First-principles data

When Mg2AgCl5 (space group Cmcm) is calculated with r²SCAN+D3(BJ) (remark: doubtful), the hole mass (harmonic mean over directions) is 6.397 m_e.

We ran r2SCAN on CaTiF6 (space group Fm-3m) (remark: doubtful) and found that its hole mass (harmonic mean over directions) is 4.665 m_e.

We ran rVV10 on monoclinic Pb₂H₄O₂SSe (space group Pc, No. 7) and found that its theoretical smallest direct gap is 1.303 eV.

We ran HSE06 on rhombohedral ordered Hg₀.₄Mg₀.₆S₀.₂Se₀.₈ (space group R3m, No. 160) (+2.4% uniaxial strain along [0001]) and found that its mean transverse strain is -0.652 %.

When Sc6CoNi (space group Cmmm) is calculated with PBEsol, the theoretical band gap is 0.00 eV.

We ran MACE-MPA-0 (machine-learned potential) on tetragonal RuAg₇ (space group I4/mmm, No. 139) and found that its shear modulus (Hill average) is 35.48 GPa, its Young's modulus (Hill average) is 95.07 GPa, its highest zone-centre vibration of the computed cell is 162.8 cm⁻¹, its Poisson's ratio (Hill average) is 0.340, its longitudinal speed of sound in a polycrystal is 3.783 km/s and its transverse speed of sound in a polycrystal is 1.863 km/s.

When tetragonal CsRbPtH₄ (space group I4̄m2, No. 119) is calculated with PET-OMat-S (machine-learned potential), the shear modulus (Hill average) is 5.91 GPa, the Young's modulus (Hill average) is 15.30 GPa, the elastic constant C11 is 17.63 GPa, the elastic constant C12 is 10.13 GPa, the elastic constant C13 is 7.36 GPa and the elastic constant C33 is 27.67 GPa.

When orthorhombic PtAgCu₂ (space group Pmm2, No. 25) is calculated with HSE06, the density of states within about 0.2 eV of the Fermi level is 0.248 states/eV per atom.

When unstrained KTaO3 (perovskite, cubic, Pm-3m) is measured, the band gap is 3.65 eV (77 K, second of two analyses, Faraday effect). We ran PBEsol on cubic KTaO₃ (+2% biaxial strain in the (110) plane, other dimensions held) and found that its theoretical band gap is 1.96 eV.

We ran LDA on Fe3Pt4Cu (space group P4/mmm) and found that its density of states within about 0.2 eV of the Fermi level is 0.689 states/eV per atom, its spin polarisation near the Fermi level is -21.23 % and its largest spin moment on one atom is 2.732 μB.

We ran LDA on monoclinic C₆H₆BrN (space group P2₁/m, No. 11) (at 1.5 GPa) (remark: doubtful) and found that its mean electron effective mass is 2.85 m_e.

We ran MACE-MPA-0 (machine-learned potential) on tetragonal ordered In₀.₅Al₀.₅Sb (space group P4̄m2, No. 115) (at 2 GPa) and found that its volume is 31.5 Å³/atom.